Computed values

With r2SCAN, we obtain for a (102)-oriented surface of TiCrIr2 (I4/mmm) a work function of 4.11 eV. Calculations on Y2Si5 (P1) with r2SCAN yield a D_calc of 3.82 g/cm^3, a signed distance to the hull of all other phases (positive above) of 47 meV/atom, a cohesive energy E_c of 5.02 eV per atom and a total density of states (TDOS) at E_F of 0.22 per eV per atom. With r²SCAN+rVV10, we obtain for Ti3S4F (P1) a D_calc of 3.56 g/cm^3, a signed distance to the hull of all other phases (positive above) of 54 meV/atom, a cohesive energy E_c of 5.44 eV per atom and a total density of states (TDOS) at E_F of 0.49 per eV per atom. With PBEsol, we obtain for Ti3VMn2C (Fd-3m) an E_form of -0.39 eV per atom. Calculations on ZnGe4(NH3)2S9 (I2_12_12_1) with HSE06 yield a total magnetic moment per atom of 0.00 μB/atom. With r2SCAN, we obtain for Zn3InN3 (I41/amd) an atomic volume of 12.8 Å^3/atom. Calculations on Rb6NiPd2Cr6Te12 (Fmmm) with r²SCAN+rVV10 yield a B_0 of 19 GPa. With r2SCAN, we obtain for the (211) surface of FeIr2Be (Fm-3m) a work function of 4.79 eV. With r²SCAN+rVV10, we obtain for V2OTe2 (I4/mmm) a D_calc of 5.78 g/cm^3, a signed distance to the hull of all other phases (positive above) of 41 meV/atom, a cohesive energy E_c of 4.77 eV per atom and a total density of states (TDOS) at E_F of 0.48 per eV per atom. With r2SCAN, we obtain for a (111)-oriented surface of Ti2ON2 (Ibca) an ionisation energy of 5.97 eV. Calculations on ScIn2N3 (P3m1) with r2SCAN yield an E_form of -0.72 eV per atom. Calculations on Al2Te5 (C2/m) with a photovoltaic cell's simulation (drift-diffusion, with HSE06's gap and AMSET on r²SCAN's bands) yield a η_PV (450 nm laser illumination) of 29.7 %, a FF under 450 nm laser irradiation of 83 %, a short-circuit current per unit incident power under 450 nm laser illumination of 363 mA/W and an open-circuit photovoltage under laser excitation at 450 nm of 0.99 V.